Calculations on rhodium diphosphide in Pbca, orthorhombic with r2SCAN yield a formation enthalpy of -0.72 eV per atom. Calculations on B4Co3Fe in Pmn2_1, orthorhombic with r2SCAN yield a formation enthalpy of -0.24 eV per atom. With r2SCAN+rVV10, we obtain for C2Cl2MoNb2 in R-3m, rhombohedral a formation enthalpy of -0.74 eV per atom. Calculations on NiAs-type magnesium sulfide with HSE06 yield a formation enthalpy of -1.56 eV per atom. Experiment gives MgS (Fm-3m) a formation enthalpy of -347 kJ/mol (298 K).